Simulation summary

formula	symmetry	functional	result
Cu₃Ag	Imma, no. 74	r2SCAN	resistivity–mean free path product along the worst axis 7.83 ×10⁻¹⁶ Ω m²
Mn₃Pd₂Au₆	C2/m, no. 12	r2SCAN	resistivity–mean free path product along the worst axis 17.3 ×10⁻¹⁶ Ω m²; degree of transport spin polarisation 48 %
Ba₃Mg₄Pd₄	Immm, no. 71	r2SCAN	resistivity–mean free path product along the worst axis 45.7 ×10⁻¹⁶ Ω m²
LaIr₂P₂	P4/nmm, no. 129	r2SCAN	resistivity–mean free path product along the worst axis 49.7 ×10⁻¹⁶ Ω m²
CaAgSi	Imm2	r2SCAN	resistivity–mean free path product along the worst axis 36.6 ×10⁻¹⁶ Ω m²
Ni₆AlAs	P4/mmm, no. 123	r2SCAN	resistivity–mean free path product along the worst axis 39.7 ×10⁻¹⁶ Ω m²
Y₃Os₄Si₁₂	Cmce, no. 64	r2SCAN	resistivity–mean free path product along the worst axis 59.9 ×10⁻¹⁶ Ω m²
NiPdGaAl	P4mm	r2SCAN	resistivity–mean free path product along the worst axis 8.83 ×10⁻¹⁶ Ω m²
Sc₂ZrOs₃Si₃	Amm2, no. 38	r2SCAN	resistivity–mean free path product along the worst axis 85.9 ×10⁻¹⁶ Ω m²; degree of transport spin polarisation 10 %
ErRuGe	Pnma, no. 62	r2SCAN	resistivity–mean free path product along the worst axis 28.6 ×10⁻¹⁶ Ω m²
Mg3Zn4	P63/m	r2SCAN	resistivity–mean free path product along the worst axis 14.2 ×10⁻¹⁶ Ω m²
Hf₂BiP	P6₃/mmc, no. 194	r2SCAN	resistivity–mean free path product along the worst axis 47.6 ×10⁻¹⁶ Ω m²
Ca2Mn2C2N	C2/m	r2SCAN	resistivity–mean free path product along the worst axis 929 ×10⁻¹⁶ Ω m²
Pd₃Au₂Sn	Cmmm, no. 65	r2SCAN	resistivity–mean free path product along the worst axis 18.0 ×10⁻¹⁶ Ω m²
BaPd₆As₄	P6̄m2, no. 187	r2SCAN	resistivity–mean free path product along the worst axis 18.0 ×10⁻¹⁶ Ω m²
NdCu₄P₂	Pnnm, no. 58	r2SCAN	resistivity–mean free path product along the worst axis 44.8 ×10⁻¹⁶ Ω m²
CuGe2As3	Cc	r2SCAN	resistivity–mean free path product along the worst axis 553 ×10⁻¹⁶ Ω m²
Y₃Ir₂AuZn₃	P6̄2m, no. 189	r2SCAN	resistivity–mean free path product along the worst axis 33.9 ×10⁻¹⁶ Ω m²
Ca₂Ir₄ZnGa₃	P4̄m2, no. 115	r2SCAN	resistivity–mean free path product along the worst axis 40.2 ×10⁻¹⁶ Ω m²
Pr₂Ga	Pnma, no. 62	r2SCAN	resistivity–mean free path product along the worst axis 34.3 ×10⁻¹⁶ Ω m²
Y₇PS₅	C2/m, no. 12	r2SCAN	resistivity–mean free path product along the worst axis 43.7 ×10⁻¹⁶ Ω m²
Mg₂CuAl	P4mm, no. 99	r2SCAN	resistivity–mean free path product along the worst axis 9.47 ×10⁻¹⁶ Ω m²
U2Co2Sn	P4/mbm	r2SCAN	resistivity–mean free path product along the worst axis 17.9 ×10⁻¹⁶ Ω m²; degree of transport spin polarisation -44 %
Ba₂Au₃Ga₄Si	P4̄m2, no. 115	r2SCAN	resistivity–mean free path product along the worst axis 39.8 ×10⁻¹⁶ Ω m²